First-principles data

## the gas-phase dissociative ionization e⁻ + Mo(CO)5(PMe3) → Mo(CO)5 + PMe3⁺ + 2 e⁻
r2SCAN-D4//ωB97X-D3(BJ) results
remark: not checked against measurements
0 K thermochemical threshold energy: 9.49 eV

## gas-phase ion-pair formation e⁻ + AlH3(PMe3) → AlH3⁻ + PMe3⁺ + e⁻
B2GP-PLYP-D3(BJ)//ωB97X-D3(BJ) results
remark: not checked against measurements
0 K thermochemical threshold energy: 8.54 eV

## gas-phase EI fragmentation pathway ReOBr + e⁻ → ReBr + O⁺ + 2e⁻
PBE0-D3(BJ)//ωB97X-D3(BJ) results
remark: not checked against measurements; includes a large, rough spin-orbit shift; a ground state's spin is unsure
0 K thermochemical threshold energy: 20.38 eV

## gas-phase dissociative ionization e⁻ + CuCp(NH3) → Cu(NH3)⁺ + Cp + 2 e⁻
ωB97M-V//ωB97X-D3(BJ) results
remark: not checked against measurements
0 K thermochemical threshold energy: 8.95 eV

## the gas-phase dissociative electron attachment e⁻ + Rh(allyl)2 → Rh(allyl)⁻ + allyl
PBE0-D3(BJ)//ωB97X-D3(BJ) results
remark: not checked against measurements
0 K thermochemical threshold energy: 2.26 eV

## the gas-phase dissociative ionization e⁻ + RuClBr3 → RuBr3 + Cl⁺ + 2 e⁻
ωB97M-V//ωB97X-D3(BJ) results
remark: not checked against measurements
0 K thermochemical threshold energy: 15.45 eV

## gas-phase dissociative electron attachment e⁻ + InMe3(OH2) → InMe2(OH2)⁻ (as loosely held pieces) + CH3
CCSD(T)//ωB97X-D3(BJ) results
remark: not checked against measurements
0 K thermochemical threshold energy: 1.41 eV

## reaction HfOI2(g) + e⁻ → HfOI⁺(g) + I⁻(g) + e⁻
PBE0-D3(BJ)//ωB97X-D3(BJ) results
remark: not checked against measurements
0 K thermochemical threshold energy: 8.07 eV

## gas-phase dissociative ionization e⁻ + PCl2(NHtBu) → PCl2⁺ + NHtBu + 2 e⁻
PBE0-D3(BJ)//ωB97X-D3(BJ) results
remark: not checked against measurements
0 K thermochemical threshold energy: 11.88 eV

## gas-phase dissociative electron attachment e⁻ + LaMe2 → LaMe⁻ + CH3
PBE0-D3(BJ)//ωB97X-D3(BJ) results
remark: not checked against measurements
0 K thermochemical threshold energy: 1.92 eV

## gas-phase dissociative electron attachment e⁻ + SiH2Et → SiH2 + C2H5⁻
r2SCAN-D4//ωB97X-D3(BJ) results
remark: not checked against measurements
0 K thermochemical threshold energy: 3.15 eV

## reaction GaF2Cl(g) + e⁻ → GaF2⁺(g) + Cl⁻(g) + e⁻
ωB97M-V//ωB97X-D3(BJ) results
remark: not checked against measurements
0 K thermochemical threshold energy: 9.77 eV

## the gas-phase ion-pair formation e⁻ + Hguan → (CH3)2NC(NH)NCH(CH3)2⁻ + iPr⁺ + e⁻, parent molecule: N,N'-diisopropyl-N'',N''-dimethylguanidine
ωB97M-V//ωB97X-D3(BJ) results
remark: not checked against measurements
0 K thermochemical threshold energy: 8.48 eV

## dissociative electron capture by gaseous ScI2 to give ScI⁻ and atomic iodine
PBE0-D3(BJ)//ωB97X-D3(BJ) results
remark: not checked against measurements
0 K thermochemical threshold energy: 2.43 eV

## gas-phase ion-pair formation e⁻ + Fe(CO)3(NMe3) → Fe(CO)3⁻ + NMe3⁺ + e⁻
r2SCAN-D4//ωB97X-D3(BJ) results
remark: not checked against measurements; a ground state's spin is unsure
0 K thermochemical threshold energy: 7.05 eV

## dissociative electron capture by gaseous SnH(SiH3) to give Sn(SiH3)⁻ and atomic hydrogen
ωB97M-V//ωB97X-D3(BJ) results
remark: not checked against measurements
0 K thermochemical threshold energy: 1.06 eV

## the gas-phase dissociative electron attachment e⁻ + InMe2(OPh) → InMe(OPh)⁻ + CH3
ωB97M-V//ωB97X-D3(BJ) results
remark: not checked against measurements
0 K thermochemical threshold energy: 0.50 eV

## the gas-phase ion-pair formation e⁻ + BH2 → BH⁺ + H⁻ + e⁻
B2GP-PLYP-D3(BJ)//ωB97X-D3(BJ) results
remark: not checked against measurements
0 K thermochemical threshold energy: 12.61 eV

## gas-phase dissociative ionization e⁻ + AsMe → As⁺ + CH3 + 2 e⁻
B2GP-PLYP-D3(BJ)//ωB97X-D3(BJ) results
remark: not checked against measurements; an atom's spin-orbit lowering may be too small
0 K thermochemical threshold energy: 11.99 eV

## gas-phase EI fragmentation pathway HfF(NH2) + e⁻ → Hf(NH2) + F⁺ + 2e⁻
B2GP-PLYP-D3(BJ)//ωB97X-D3(BJ) results
remark: not checked against measurements; the spin-orbit correction may lower a closed shell slightly too much
0 K thermochemical threshold energy: 24.25 eV

## gas-phase ion-pair formation e⁻ + (SiMeCl2)2 → CH3SiCl2SiCl2CH2⁺ (rearranged) + H⁻ + e⁻, parent molecule: 1,1,2,2-tetrachloro-1,2-dimethyldisilane
B2GP-PLYP-D3(BJ)//ωB97X-D3(BJ) results
remark: not checked against measurements
0 K thermochemical threshold energy: 9.54 eV

## the gas-phase ion-pair formation e⁻ + Ni(OH) → Ni⁺ + OH⁻ + e⁻
ωB97M-V//ωB97X-D3(BJ) results
remark: not checked against measurements; the double hybrid and the other functionals disagree
0 K thermochemical threshold energy: 9.24 eV

## gas-phase ion-pair formation e⁻ + Zr(OMe)2 → Zr(OMe)⁺ + OCH3⁻ + e⁻
ωB97M-V//ωB97X-D3(BJ) results
remark: not checked against measurements; a ground state's spin is unsure; spin-contaminated
0 K thermochemical threshold energy: 9.40 eV

## gas-phase dissociative electron attachment e⁻ + RhCp(CNMe) → RhCp⁻ + CNMe, CNMe: methyl isocyanide
r2SCAN-D4//ωB97X-D3(BJ) results
remark: not checked against measurements; a ground state's spin is unsure
0 K thermochemical threshold energy: 1.49 eV

## the gas-phase dissociative electron attachment e⁻ + Te(iPr)2 → Te(iPr) + iPr⁻
PBE0-D3(BJ)//ωB97X-D3(BJ) results
remark: not checked against measurements; a structure keeps a stray imaginary mode
0 K thermochemical threshold energy: 2.39 eV

## gas-phase ion-pair formation e⁻ + Nb(NtBu)Cl2 → Nb(NtBu)Cl⁺ + Cl⁻ + e⁻
B2GP-PLYP-D3(BJ)//ωB97X-D3(BJ) results
remark: not checked against measurements
0 K thermochemical threshold energy: 8.21 eV

## the gas-phase dissociative electron attachment e⁻ + RhO(OH) → RhO⁻ + OH
r2SCAN-D4//ωB97X-D3(BJ) results
remark: not checked against measurements
0 K thermochemical threshold energy: 1.75 eV

## gas-phase dissociative electron attachment e⁻ + Ga(NMe2)3 → Ga(NMe2)2 + NMe2⁻
B2GP-PLYP-D3(BJ)//ωB97X-D3(BJ) results
remark: not checked against measurements
0 K thermochemical threshold energy: 2.75 eV

## the gas-phase dissociative electron attachment e⁻ + ZnMe(OEt) → Zn(OEt)⁻ + CH3
PBE0-D3(BJ)//ωB97X-D3(BJ) results
remark: not checked against measurements
0 K thermochemical threshold energy: 1.50 eV

## the gas-phase ion-pair formation e⁻ + BH(NMe2)2 → BH(NMe2)⁺ + NMe2⁻ + e⁻
CCSD(T)//ωB97X-D3(BJ) results
remark: not checked against measurements
0 K thermochemical threshold energy: 10.68 eV

## gas-phase dissociative electron attachment e⁻ + iPrNH2 → (CH3)2CNH2 + H⁻, parent molecule: isopropylamine
CCSD(T)//ωB97X-D3(BJ) results
remark: not checked against measurements
0 K thermochemical threshold energy: 3.14 eV

## gas-phase dissociative electron attachment e⁻ + Ir(acac)3 → Ir(acac)2⁻ + acac, acac: acetylacetonato
B2GP-PLYP-D3(BJ)//ωB97X-D3(BJ) results
remark: not checked against measurements
0 K thermochemical threshold energy: 2.17 eV